First-principles data

r2SCAN+D3(BJ) run on ScPd5Ag2 (I4/mmm), (100) surface, 4.0 Å film finished: average DOS within approximately ±0.2 eV of the Fermi level = 0.398 states/eV per atom
PBEsol run on LaHI2, v_{H}^0 in a sheet, 64 atoms per supercell finished: calculated widest band gap in the vicinity of the Fermi level = 2.195 eV, calculated electronic gap between occupied and empty levels = 0.605 eV
HSE06 run on beta-MoGe2 (I4/mmm), Cd_{Ge}, 10% Cd doping finished: average DOS within approximately ±0.4 eV of the Fermi level = 0.338 states/eV per atom
TASK run on 3R-WS2, 2D form, 3L (remark: doubtful) finished: electron affinity = 3.87 eV